formula  space group  case  functional  remark  energy relative to the ordered P$\bar{4}$3m structure [meV atom⁻¹]
Al4Sb3P  Amm2  Ima2 order  SCAN  doubtful: it includes the strain energy of another functional's geometry  9.745